Simulation summary

H-terminated Si(110) (apart from the reaction site), band of the bend of SiH bonded to Ge and two Si (2 modes per cell) at the reacting site before the step SiH2Cl2(g) → SiH2Cl* + Cl* (at two bonded surface atoms (bare Ge and bare Ge)), cell area 1.3 nm² by GGA-PBEsol (remark: not checked against measurements) -> infrared intensity (per cell, field normal to the surface) 1.0 km/mol
α-cristobalite SiO2(101) surface with 4.9 single silanol groups per nm², band of the C-O stretch of CO bonded to Mo (the higher in wavenumber of 2 such; one mode per cell) at the reacting site after the step Mo(CO)6 → Mo(CO)5* + CO, cell area 1.6 nm² by GGA-PBEsol (remark: not checked against measurements; the product may have lower forms; rough, from few k-points) -> infrared intensity (per cell, summed over both in-plane directions) 11 km/mol
NH2/NH-terminated β-Si3N4(0001) (6.0 NH2 nm⁻², 6.0 NH nm⁻²), band of the bend of NH bonded to two Si (mixed with the antisymmetric Si-N stretch of NH bonded to two Si; one mode per cell) at the reacting site after the step N-H* + Hf(NMe2)4 → N-Hf(NMe2)3* + HNMe2, cell area 1.5 nm² by GGA-PBEsol (remark: not checked against measurements; the product may have lower forms) -> infrared intensity (per cell, field normal to the surface) 23 km/mol